OFR2 run on Ti3Ge (Pm-3n), neutral Ti-on-Ge antisite, 32-atom cell, Ge-rich (remark: doubtful: it includes the strain energy of another functional's geometry) finished: energy of formation = 2.3 eV
SOGGA run on TiWO4(100) surface (P21212, orthorhombic), 11.6 Å thin film (remark: doubtful: it includes the strain energy of another functional's geometry) finished: specific surface energy = 1.4 J m-2
PBEsol run on A-site-ordered perovskite Cu3Fe4LuO12 (remark: doubtful) finished: spin polarization near the Fermi level = -32.23 %
PBEsol run on RhCuGe (P-62m, hexagonal), tin-on-germanium substitution (Sn_Ge) (next to 6 Cu and 3 Rh), 1 in every 9 substituted finished: density of states N(E) averaged over approximately E_F ± 0.4 eV = 0.320 states/eV per atom
PBEsol run on Sb4As2Se3 (C2/m, monoclinic) finished: lattice parameter a = 13.64 Å, length of lattice vector b = 3.992 Å, cell parameter along the c axis = 10.19 Å, crystallographic density D_x = 6.053 g/cm³, average nearest-neighbor distance = 2.764 Å, angle between the a and c axes of the conventional cell = 120.2 degrees
TM run on MoZrO4(110) surface (I41/amd, tetragonal), 5.3 Å thin film (remark: doubtful: it includes the strain energy of another functional's geometry) finished: specific surface energy = 1.9 J m-2
PBEsol run on D019 Co3Pt (P63/mmc) finished: volume per atom = 12 Å3/atom
HSE06 run on Cr2Ti (Fd-3m, cubic), molybdenum-on-chromium substitution (Mo_Cr), 1 in every 16 substituted finished: ΔE_sub = -0.7 eV
r2SCAN run on PtTiTe4 (P-3m1, trigonal), arsenic-on-tellurium substitution (As_Te) (next to 3 Ti), 1 in every 16 substituted (remark: doubtful) finished: density of states N(E) averaged over approximately E_F ± 0.4 eV = 0.326 states/eV per atom
PET-OMat-S (machine-learned potential) run on TiCr4Se8 (P-3m1, trigonal), bismuth-on-selenium substitution (Bi_Se) (4-fold site), 1 in every 16 substituted finished: ΔE_sub = 1.6 eV
PBEsol run on Ga2Fe6B (P-62m, hexagonal) finished: volume per atom = 11 Å3/atom
HSE06 run on Ag5CaF8 (I-4, tetragonal), chlorine-on-fluorine substitution (Cl_F) (2-fold site), 1 in every 16 substituted finished: ΔE_sub = 0.9 eV
r2SCAN run on CoCr2 (I4/mmm, tetragonal) finished: formation energy from the elements = 0.4 eV per atom
PBEsol+SOC run on Zr2V3Al (R-3m) finished: density of states N(E) averaged over approximately E_F ± 0.4 eV = 1.502 states/eV per atom
WC run on KGeVCl6 (P312, trigonal), neutral interstitial potassium (K_i), pure-element reservoirs, 27-atom supercell (remark: doubtful: it includes the strain energy of another functional's geometry) finished: energy of formation = -2.0 eV
BEEF-vdW run on HfAs(001) surface (Cmcm, orthorhombic), 4.4 Å thin film finished: specific surface energy = 1.3 J m-2
r2SCAN run on ZrY2CaO6 (R3, rhombohedral), cadmium-on-yttrium substitution (Cd_Y) (site 2 of 2), 1 in every 8 substituted finished: lattice parameter a = 5.703 Å, cell parameter along the c axis = 14.97 Å, mean distance between the dopant and its 6 nearest neighbours = 2.325 Å, atomic volume change ΔΩ/Ω_0 = -0.036 %
OFR2 run on PdPtSe4 (C2/m, monoclinic), 2D sheet, 2L finished: density of states N(E) averaged over approximately E_F ± 0.2 eV = 0.222 states/eV per atom
r2SCAN run on Pd6Fe2V (Fmmm, orthorhombic) (remark: doubtful) finished: volume per atom = 14 Å3/atom
r2SCAN run on ZnTe (P6422), Ta substituting for Zn, 1 in 12 (remark: doubtful: two programs disagree under PBEsol) finished: total spin magnetic moment of the cell = 3 Bohr magnetons, maximum local spin moment = 1.798 Bohr magnetons
HSE06 run on Sn5Pd (Fmmm, orthorhombic), cobalt-on-palladium substitution (Co_Pd), 1 in every 4 substituted finished: density of states N(E) averaged over approximately E_F ± 0.4 eV = 0.423 states/eV per atom
r²SCAN+SOC run on Ir3U(111) surface (Pm-3m, cubic), 4.6 Å thin film finished: density of states N(E) averaged over approximately E_F ± 0.2 eV = 1.716 states/eV per atom
r²SCAN-L run on W3O8 (P2/c, monoclinic) finished: density of states N(E) averaged over approximately E_F ± 0.4 eV = 0.422 states/eV per atom
HSE06 run on Hg3Cd2S2Te3 (R3m, rhombohedral) finished: calculated E_g = 0.0 eV